Simulation summary

Ni4HfAs2 [P4_2/mnm, tetragonal], (221) surface plane, non-spin-polarized; r2SCAN; surface energy σ: 1.53 J/m²
Si3P4 [I-42m, tetragonal], (100) surface plane; r2SCAN; surface energy σ: 0.96 J/m²
Os5MnHf6 [Immm, orthorhombic], (100) surface plane, non-spin-polarized; r2SCAN; surface energy σ: 2.90 J/m²
AlCa4Si3 [Imm2, orthorhombic], (001) surface plane; PBEsol; surface energy σ: 0.52 J/m²
TaInZn2N4 [I-42m, tetragonal], (101) surface plane; r2SCAN+rVV10 (remark: may be polar); surface energy σ: 2.14 J/m²
Sc4LaO6 [Cmcm, orthorhombic], (001) surface plane; r2SCAN; surface energy σ: 1.26 J/m²
BiCuOTe [P4/nmm], (102) surface; r2SCAN; surface energy σ: 0.33 J/m²
rhodium monogermanide (RhGe) [Pnma, orthorhombic], (010) surface plane; r2SCAN; surface energy σ: 1.58 J/m²
nitrate of soda (NaNO3) [P4_332, cubic], (100) surface plane; r2SCAN+rVV10; surface energy σ: 0.19 J/m²
double perovskite MoMgBa2O6, (210) surface plane; r2SCAN+U; surface energy σ: 1.18 J/m²
PtBa2 [R-3m, rhombohedral], (0001) surface plane; r2SCAN+rVV10; surface energy σ: 0.27 J/m²
In5Ru8Hf5 [C2/m, monoclinic], (001) surface plane; r2SCAN; surface energy σ: 0.50 J/m²
CoTaSi [F-43m, cubic], (110) surface plane, non-spin-polarized; r2SCAN; surface energy σ: 3.05 J/m²
AlRu7Ti6 [R-3, rhombohedral], (07-72) surface plane; r2SCAN; surface energy σ: 3.00 J/m²
Cd14TiTe16 [P-42m], (104) surface; r2SCAN (remark: may be polar); surface energy σ: 0.32 J/m²
MgZnGaBr7 [Cc], (021) surface; r2SCAN; surface energy σ: 0.12 J/m²
Os3WZrY [P6_3mc, hexagonal], (11-23) surface plane; r2SCAN; surface energy σ: 2.56 J/m²
Th2Ag3NaO6 [C2/m, monoclinic], (100) surface plane; r2SCAN; surface energy σ: 0.64 J/m²
Au21Ag12Pt2Pd [P-1, triclinic], (100) surface plane; RPBE; surface energy σ: 0.58 J/m²
Sc2MgO4 [Fd-3m, cubic], (100) surface plane; r2SCAN (remark: may be polar); surface energy σ: 1.98 J/m²
MgLaTlTeO6 [P4/nmm, tetragonal], (001) surface plane; r2SCAN+rVV10 (remark: may be polar); surface energy σ: 0.99 J/m²
Sn4Y4BaSe [Pmmn, orthorhombic], (001) surface plane; r2SCAN+rVV10; surface energy σ: 0.43 J/m²
Cs2Te2 [Pbam], (110) surface; r2SCAN+rVV10; surface energy σ: 0.30 J/m²
AlZn2Zr [P4/mmm, tetragonal], (001) surface plane; r2SCAN; surface energy σ: 1.72 J/m²
BiLi2SbS4 [Pmn2_1, orthorhombic], (105) surface plane; r2SCAN+D4; surface energy σ: 0.41 J/m²
argentic oxide (AgO) [I4_1/a, tetragonal], (231) surface plane; r2SCAN (remark: may be polar); surface energy σ: 0.92 J/m²
ordered Hg0.5Cd0.25Zn0.25S [Pmm2, orthorhombic], (100) surface plane; r2SCAN; surface energy σ: 0.45 J/m²
Sn6Mn6Hf [P6/mmm, hexagonal], (10-11) surface plane; r2SCAN; surface energy σ: 0.94 J/m²
zinc monoxide (ZnO) [Cmcm, orthorhombic], (130) surface plane; r2SCAN; surface energy σ: 0.79 J/m²
K2Dy2Cu4Sc2S9 [C2/m], (001) surface, another cut; r2SCAN; surface energy σ: 0.56 J/m²
W4VMnSe12 [P-6, hexagonal], (0001) surface plane; r2SCAN+rVV10; surface energy σ: 0.19 J/m²
Cu2SiSe3 [P31], (01-11) surface; r2SCAN (remark: may be polar); surface energy σ: 0.44 J/m²